{"compound": "gas-phase reaction Al(C2H5)Cl2 → AlHCl2 + C2H4", "method": "r2SCAN+rVV10//PBE0-D3(BJ)", "remark": "the same calculation in ωB97M-V missed its lab check", "ΔH_298K of reaction [kJ/mol]": 138.1}
{"compound": "clean Ru(0001)", "system": "reaction [S]* + Ru(EtCp)2 → EtCp* + [S]Ru(EtCp) (Ru(EtCp)2 = bis(ethylcyclopentadienyl)ruthenium) at a full inhibitor layer of benzenethiol (bound by PhSH → C6H5* + S* + ½ H2; 1.9 per nm²), 1.57 nm² cell, gas at 10 Pa", "method": "transition-state theory on optB88-vdW//r2SCAN+rVV10", "remark": "not checked against measurements; from a constrained structure, not a true saddle; the separated products may be too high; with estimated vibrations", "log₁₀ of the net reaction rate per surface site (s⁻¹) at 150 °C, side reactions ignored": -46.0, "log₁₀ of the net reaction rate per surface site (s⁻¹) at 250 °C, side reactions ignored": -36.7, "log₁₀ of the net reaction rate per surface site (s⁻¹) at 350 °C, side reactions ignored": -30.3}
{"compound": "indium gallium zinc oxide", "space_group": "R3m, No. 160", "system": "Au-on-Ga substitution (Au_Ga), ordered model, neutral, 1e20 defects/cm³, averaged over directions", "method": "HSE06 (partly with r2SCAN force constants) + T-matrix and Boltzmann transport", "remark": "the same calculation in r2SCAN missed its lab check; the real, disordered material conducts heat much less well", "lattice thermal conductivity at 300 K with defect scattering from the mass difference only [W/(m K)]": 21.2, "κ_lat at 300 K with the defect modeled as a pure force-constant perturbation [W/(m K)]": 21.6}
{"compound": "gas-phase reaction ZrF4 → ZrF3 + F", "method": "ωB97M-V//PBE0-D3(BJ)", "remark": "not checked against measurements", "ΔH_298K of reaction [kJ/mol]": 651.8}